{"compound": "amorphous indium gallium zinc oxide with an atomic ratio of In:Ga:Zn = 2:1:1", "system": "hydroxyl's O at an O vacancy holding two H (charge +2)", "method": "HSE06 ΔSCF on r2SCAN geometries", "remark": "a learned potential made the glass; without the cell's charged background, about 0.2 eV higher per unit of positive charge; some sites include a lasting rearrangement of the glass", "avg. ΔBE(O 1s) (8 sites, vs. mean O BE of the defect-free film) [eV]": 1.70, "XPS binding-energy shift of O 1s from the oxygen average in the defect-free film (lowest value among 8 sites) [eV]": 1.20, "O 1s BE shift vs. the defect-free film's O mean (highest of 8 sites) [eV]": 2.13}
{"compound": "TiN(001)/a-SiO₂/TiN(001) MIM structure with 1.7 added oxygen atoms per nm²", "system": "added O atom (bonded to 5 Ti at 2.12 to 2.29 Å; in the electrode's outer plane) at O on N's site (in the electrode's outer plane) in a stack", "method": "r2SCAN ΔSCF", "remark": "atoms' shifts narrowly missed their lab check; one small model of the interface; the shift's zero is unsure by a few tenths of an eV", "shift in the oxygen 1s core-electron binding energy from its mean between 3 and 5.5 Å from the metal in defect-free amorphous SiO₂ [eV]": -2.02}
{"compound": "cubic Y₂O₃", "system": "complex of a Zr substitutional on Y and an Y-site vacancy, charge -2, on the Y site with 6 O at 2.28 Å and the Y site with 6 O at 2.25 to 2.33 Å, atom: O with 1 Zr at 2.08 Å and 2 Y at 2.18 to 2.19 Å, 2.1 Å from the defect", "method": "HSE06 ΔSCF on r2SCAN geometries", "remark": "such values missed their lab check", "binding-energy shift of the O 1s photoemission peak from its position in the defect-free material [eV]": -0.79}
{"compound": "Al₂O₃ on the cation-terminated (001) face of In₀.₅Ga₀.₅As", "system": "O atom (bonded to 3 Al at 1.70 to 1.93 Å; 5.0 Å from the defect's centre; 5.2 Å into the amorphous Al2O3 from the interface) at an O vacancy (charge 0; 0.8 Å into the amorphous Al2O3 from the interface) in a stack", "method": "r2SCAN ΔSCF on HSE06 geometries", "remark": "atoms' shifts narrowly missed their lab check; one small model of the interface; the alloy is an ordered stand-in; atoms move off their sites", "XPS binding-energy shift of O 1s from the same atom's defect-free value [eV]": -0.08}